Simulation summary

Q: What does r²SCAN give for a free-standing 3.08 nm thick (111) film of Rh [Fm-3m] (14 atomic layers, with 8 H atoms/nm² adsorbed in an ordered layer on the top face, 300 K, current along [10-1], by projection on atomic spheres) (remark: magnetic here, unlike the bulk, perhaps spuriously; functionals differ widely on its moments)?
A: The share of the ballistic conductance (on the adsorbed H) is 0.0 %, the share of the ballistic conductance (layer 1 from the top) is 7.6 %, the share of the ballistic conductance (layer 2 from the top) is 7.9 %, the share of the ballistic conductance (layer 3 from the top) is 6.6 %, the share of the ballistic conductance (layer 4 from the top) is 6.7 % and the share of the ballistic conductance (layer 5 from the top) is 7.1 %.

Q: What does r²SCAN give for O-substituted wurtzite AlN (anion-site fraction 6.25%) with compensating cation vacancies (cation-site fraction 2.08%) ((0001) film at +2% biaxial strain, Al47N45O3 cell, uniform polarization reversal through the layered hexagonal structure)?
A: The spontaneous polarization (half the charge switched along c) is 121.3 μC/cm².

Q: What does LAK on r2SCAN geometries give for an O atom (bonded to 1 Ga and 3 Zn; 2.88 Å from the defect) at interstitial H (charge +1; as a hydroxyl; nearest metals Zn at 2.6 Å, In at 2.6 Å, Ga at 2.6 Å, In at 2.7 Å and Zn at 2.8 Å) in amorphous InGaZnO4 (remark: such values missed their lab check; a learned potential made the glass; includes a lasting rearrangement of the glass)?
A: The quadrupole coupling C_Q of ¹⁷O is -2.45 MHz.

Q: What does optB88-vdW//rev-vdW-DF2 give for Ti(C$_6$H$_6$)$_2$ adsorbed on the Si-terminated (111) face of C54-type TiSi$_2$ after preadsorption of 8.8 Cl atoms per nm² (1.82 nm² cell) (remark: the same calculation in rev-vdW-DF2 missed its lab check on clean surfaces; the surface itself rearranges; an adsorbed state may be short-lived; the layer has a lower arrangement that the search missed; may include a further rebuilding of the surface)?
A: The adsorption energy (negative if bound) is -1.69 eV.

Task: estimate the HISS + one-dimensional multiphonon theory with HSE06 coupling result for the vacancy–carbon complex (Va$_{Ge}$–C$_{Si}$) in zinc blende SiGe [F-43m, no. 216] (an ordered alloy, net spin 1 μB at charge -1 and 0 μB at charge -2) (remark: the same atoms are lower as another defect; such values missed their lab check badly, and real capture can be far faster).
Answer: direct multiphonon capture cross-section at 300 K (electron capture at charge -1) 4.7e-16 cm²

Task: estimate the LAK on r2SCAN geometries result for an In atom (bonded to 5 O; to 6 O without the defect; 2.67 Å from the defect) at an O vacancy (charge +2; the missing O was bonded to 2 In and 2 Zn; nearest metals Zn at 2.1 Å, In at 2.4 Å, Zn at 2.5 Å, In at 2.7 Å and In at 3.2 Å) in a-InZnO (In:Zn = 2:1) (remark: such values missed their lab check, which had only other elements; a learned potential made the glass; the sign means little, as η is near 1).
Answer: quadrupole coupling C_Q of ¹¹⁵In 155 MHz

Task: estimate the HSE result for the magnesium–calcium complex (Mg$_{Al}$–Ca$_{Al}$) in AlN (in its lowest form at each charge) (remark: the spin is unsure; its two charges lie on unlike sites or axes; not checked against measurements).
Answer: transition level above the valence band top at a hydrostatic volume change of -1.5% (0/-1) 0.917 eV, transition level above the valence band top at a hydrostatic volume change of +1.5% (0/-1) 0.919 eV, transition level above the valence band top at -2% biaxial strain in the (001) plane (0/-1) 1.172 eV, transition level above the valence band top at +2% biaxial strain in the (001) plane (0/-1) 0.694 eV, transition level above the valence band top at -1% strain under uniaxial stress along [100] in the most favourable orientation (0/-1) 0.967 eV and transition level above the valence band top at +1% strain under uniaxial stress along [100] in the most favourable orientation (0/-1) 0.877 eV

Q: What does r2SCAN with HSE06 band edges give for nickel incorporated on the tin sublattice in Zn$_2$SnO$_4$ [P4$_1$22, no. 91] (remark: a further charge may be stable; a lower state may be missing; the carriers may be the host's own; a charge may not be stable; this method missed its lab check)?
A: The highest stable charge is 2 e.